Computed values

According to r2SCAN+rVV10, rhombohedral ZnYPO [R-3m] has a bulk modulus of 112 GPa.
According to HSE06, rhombohedral MgLa2GeO6 [R-3] has a calculated least direct gap of 6.10 eV.
At the AMSET without the carriers' screening of phonons (r2SCAN's bands fitted to HSE06's, with spin-orbit coupling) level, rhombohedral Bi2Ca3Te6 [R-3m] shows a mobility of electrons at 600 K by AMSET of 31 cm²/(V s), a peak power factor with electrons at 600 K by AMSET of 2.9 μW/(cm K²), a Seebeck coefficient with 10¹⁹ electrons per cm³ at 600 K by AMSET of -205 μV/K, a peak figure of merit with electrons at 600 K for an assumed lattice of 0.12, a mobility of electrons at 600 K by AMSET along the second-best axis of 45 cm²/(V s) and a rate at which polar phonons scatter electrons in the pure crystal at 600 K of 168.2 per ps.
According to r²SCAN, orthorhombic Ni6La5 [Cmmm] has a shear modulus of 13 GPa and a Young's modulus of 36 GPa.
At the r²SCAN level, the (01-12) facet of rhombohedral yttrium cyanamide [R-3c] shows a surface energy of 0.5 J/m².
At the r²SCAN level, orthorhombic BeHf3N [Cmcm] shows a density of 12.08 g/cm³, an energy above competing phases of -19 meV/atom, a cohesive energy of 6.51 eV/atom and a states at Fermi level of 0.67 per eV per atom.
According to r2SCAN+U, Mg5O2(AsO4)2 [P-1] has a shear modulus of 43.7 GPa and a Young's modulus of 108 GPa.
According to strained cells' levels (r2SCAN, without spin-orbit coupling), triclinic CdGe2O5 [P-1] has a holes' deformation potential of 1.1 eV.